First-principles data

gas-phase silylation Ni(CH2CHCH2)Cp + SiH4 → Ni(CH2CHCH2)(SiH3) + CpH by ωB97X-D3(BJ) -> d(Ni-C) for the reacting bond of reactant 1 2.08 angstrom, Ni-C Mayer BO (reacting bond, reactant 1) 1.74, Hirshfeld charge of Ni in the first reactant 0.10 e, bond distance d(H–Si) (reactant 2, reacting bond) 1.48 angstrom, MBO(H–Si) for the reacting bond in the second reactant 0.96
amorphous InGaZnO$_4$ with 6.9 OH/nm², reaction O-H* + HfCl4 → O-HfCl3* + HCl at a full inhibitor layer of butanethiol (bound by BuSH + OH* → C4H9S* + H2O; 5.2 per nm²), 1.16 nm² cell, gas at 10 Pa by transition-state theory on optB88-vdW//r2SCAN+rVV10 (remark: not checked against measurements; a higher saddle may lie on the way; from a constrained structure, not a true saddle; one patch of a glass that a learned potential made; the slab has a lower form; the true top may be higher; with estimated vibrations) -> common logarithm of the net per-site reaction rate in s⁻¹ at 150 °C, competition from other reactions ignored -8.5, common logarithm of the net per-site reaction rate in s⁻¹ at 250 °C, competition from other reactions ignored -7.2, common logarithm of the net per-site reaction rate in s⁻¹ at 350 °C, competition from other reactions ignored -6.4